DFT results

Crystal, Space group, Functional, Rigidity modulus [GPa], Young's modulus (Y) [GPa], experiment
K₆Li₄Ba₅Mg₅H₃₀, "R3m, #160", DFT (r2SCAN), 23, 55, -
Sr5CuO3(O2)3, P2/m, r²SCAN+U+rVV10, 43, 111, -
Mg₂Pd₅Te, "Pbam, #55", DFT (r2SCAN), 30, 84, -
Bi2Pd5Te6Br2, P-3m1, r²SCAN+rVV10, 13, 35, -
Ti10SiSb5, I422, DFT (r2SCAN), 63, 163, -
La₃Sc₂Ga₃O₁₂, "Ia-3d, #230", DFT-PBEsol, 72, 186, -
Zr₃As₂N₂, "P-3m1, #164", DFT-PBEsol, 64, 169, -
LaYRu₄Si₄, "P4/nmm, #129", DFT (r2SCAN), 83, 207, -
TaPd₂₄Cu₂Zn₁₀Al₁₁, "P-3m1, #164", DFT (r2SCAN), 40, 111, -
Rb3InSb2, Ibam, DFT (r2SCAN), 7, 18, -
Bi₂OS₂, "P4/nmm, #129", r²SCAN+D4, 30, 79, -
Mg2ZrIn4, I4/mmm, r²SCAN+rVV10, 40, 98, -
MgPdTeO6, P321, DFT (r2SCAN), 87, 221, -
Ca5YGe3, Pnma, DFT (r2SCAN), 24, 60, -
BaPrAlO4, P212121, DFT (r2SCAN), 62, 157, -
CoRuAl₂, "Fm-3m, #225", DFT (r2SCAN), 128, 311, -
NaMoNi4Cu2, I-4m2, DFT (r2SCAN), 29, 73, -
AgBi₂O₆, "C2/m, #12", DFT (r2SCAN), 32, 86, -
LiCuGaAlS₄, "I-4, #82", DFT (r2SCAN), 31, 81, -
La₃Pt₃Bi₄, "I-43d, #220", r²SCAN+rVV10, 26, 70, -
AgCd₂BS₄, "I-42m, #121", DFT (r2SCAN), 23, 61, -
LiSc₇Ta₄WC₉F₆, "Cm, #8", DFT (r2SCAN), 75, 182, -
FeCo₂As₃, "Pnma, #62", DFT (r2SCAN), 86, 212, -
Pd₈H₇, "Fm-3m, #225", DFT (r2SCAN), 41, 114, -
TlRhO₂(OH)₂, "Pm, #6", r²SCAN+rVV10, 34, 91, -
Ta₅₅Sb₈Se₁₀, "C2, #5", DFT (r2SCAN), 35, 95, -
Y₃Sc₂Ga₃O₁₂, "Ia-3d, #230", DFT-PBEsol, 78, 201, "Y3Sc2Ga3O12 (garnet, Ia-3d): Young's modulus 218 GPa (single crystal, Nd,Cr-doped laser crystal)"
La₆Th₂O₈Te₅, "I4/mmm, #139", DFT (r2SCAN), 33, 85, -
Ta2ReP, I-42m, r²SCAN+rVV10, 133, 342, -
Lu4Si9O3N14, Cm, DFT (r2SCAN), 89, 229, -
Ni₂Pt₃Ag₂, "I4/mmm, #139", DFT (r2SCAN), 65, 175, -
Pb₄TiIr₃O₁₄, "R-3m, #166", DFT (r2SCAN), 90, 229, -